Simulation summary

When an O atom (bonded to 1 In, 2 Ga and 1 Zn; 3.07 Å from the defect) at an O vacancy holding one H (charge +1; as H on metal; the missing O was bonded to 1 In, 2 Ga and 1 Zn; nearest metals Zn at 2.0 Å, Ga at 2.2 Å, In at 2.3 Å, Zn at 3.3 Å and Ga at 3.4 Å) in InGaZnO4 in the amorphous phase is calculated with LAK on r2SCAN geometries (remark: such values missed their lab check; a learned potential made the glass; includes a lasting rearrangement of the glass; the sign means little, as η is near 1), the quadrupole coupling C_Q of ¹⁷O is 2.49 MHz.